{"formula": "C14H10ClN3Pt", "sg": "C2/c", "xc": "r²SCAN+rVV10", "volume [A^3/atom]": 10.4}
{"formula": "intermetallic Ba2MgGa3", "sg": "#44", "xc": "DFT (r2SCAN)", "μ0M [T]": 0.002, "P(EF) [%]": 43}
{"formula": "Ir(SH)Se", "sg": "#156", "xc": "r²SCAN + spin-orbit coupling", "spin-orbit-induced spin splitting in the valence band [meV]": 54, "spin-orbit-induced spin splitting in the conduction band [meV]": 230}
{"formula": "ordered W0.25Mo0.75Te0.5SeS0.5", "sg": "#156", "xc": "r²SCAN+rVV10", "mean Bader basin volume V_Bader of W [Å³]": 15.8, "mean Bader basin volume V_Bader of Mo [Å³]": 13.7, "mean Bader basin volume V_Bader of Te [Å³]": 27.2, "mean Bader basin volume V_Bader of Se [Å³]": 24.3, "mean Bader basin volume V_Bader of S [Å³]": 22.4}
{"formula": "intermetallic Sc4ZrIn", "sg": "#47", "xc": "DFT (r2SCAN)", "zz component of the Zr electric-field-gradient tensor in its principal axis system [×10²¹ V/m²]": 1.39, "asymmetry parameter η of the Zr EFG tensor": 0.42, "magnitude of CQ(Zr) [MHz]": 5.90, "highest ν_NQR(Zr) [MHz]": 1.71, "zz component of the In electric-field-gradient tensor in its principal axis system [×10²¹ V/m²]": 17.1, "asymmetry parameter η of the In EFG tensor": 0.31}
{"formula": "Rb2BaPt2(CN)8", "sg": "#123", "xc": "DFT (r2SCAN)", "calculated minimum direct band gap with spin-orbit coupling [eV]": 1.86}
{"formula": "CsErS2", "sg": "P63/mmc", "xc": "r²SCAN+rVV10", "conduction-band effective mass [m0]": 0.48}
{"formula": "intermetallic YSc2Rh", "sg": "#71", "xc": "DFT (r2SCAN)", "interband imaginary permittivity ε″ at 3 eV": 9.5, "interband imaginary permittivity ε″ at 5 eV": 7.9}
{"formula": "intermetallic WRh2Pd", "sg": "#59", "xc": "DFT (r2SCAN)", "zz component of the W electric-field-gradient tensor in its principal axis system [×10²¹ V/m²]": 6.12, "asymmetry parameter η of the W EFG tensor": 0.26, "zz component of the Rh electric-field-gradient tensor in its principal axis system [×10²¹ V/m²]": -2.35, "asymmetry parameter η of the Rh EFG tensor": 0.35, "zz component of the Pd electric-field-gradient tensor in its principal axis system [×10²¹ V/m²]": 3.27, "asymmetry parameter η of the Pd EFG tensor": 0.48}
{"formula": "Y6GeS5", "sg": "#12", "xc": "DFT (r2SCAN)", "occupation n_4d per Y atom": 2.1, "occupation n_4s per Ge atom": 1.3, "DOS-weighted average of E − EF over occupied Ge 4s states [eV]": -8.91, "occupation n_4p per Ge atom": 3.2, "DOS-weighted average of E − EF over occupied Ge 4p states [eV]": -2.29, "occupation n_3p per S atom": 4.7}
{"formula": "intermetallic Ca3Pd3TlPb2", "sg": "#38", "xc": "DFT (r2SCAN)", "shortest Pd–Pb distance [Å]": 2.85, "shortest Pd–Tl distance [Å]": 2.90, "shortest Ca–Pd distance [Å]": 3.09}
{"formula": "potassium cadmium arsenide K4CdAs2", "sg": "#166", "xc": "r²SCAN+rVV10", "occupation n_3p per K atom": 6.0, "band center ε_3p − E_VBM of occupied K states [eV]": -14.40, "occupation n_4d per Cd atom": 9.9, "band center ε_4d − E_VBM of occupied Cd states [eV]": -8.43, "occupation n_4s per As atom": 1.8, "band center ε_4s − E_VBM of occupied As states [eV]": -9.14}
{"formula": "intermetallic Sc4Mg", "sg": "#87", "xc": "DFT (r2SCAN)", "resistivity–mean free path product along the worst axis [×10⁻¹⁶ Ω m²]": 23.3, "transport spin polarization Pt [%]": -25}
{"formula": "C8H5F3N2O", "sg": "#2", "xc": "r²SCAN+rVV10", "conduction-band effective mass [m0]": 7.80}
{"formula": "potassium nickel rhodium fluoride K2NiRh3F12", "sg": "#166", "xc": "r²SCAN+U", "formation energy from the elements [eV/atom]": -2.12}
{"formula": "intermetallic V3Fe", "sg": "#123", "xc": "DFT (r2SCAN)", "μ0M [T]": 0.072, "P(EF) [%]": 23}